Simulation summary

Formula & Case & Theory & Remark & top-contact Schottky barrier for electrons minus that of the stoichiometric contact [eV] \\
\hline
a shorted capacitor of polar (Pca21) Hf0.5Zr0.5O2 (001) between N-ended TiN(111) electrodes & 8 cation planes thick, ordered alloy, rock-salt TiN strained to fit the film, abrupt single-domain model, polarization counted from cubic fluorite, with 1 O removed for each outermost cation at its top interface, polarized away from the top interface & RPBE on r2SCAN+rVV10 geometries & not checked against measurements; an electrode reconstructed in the reference capacitor & -0.40 \\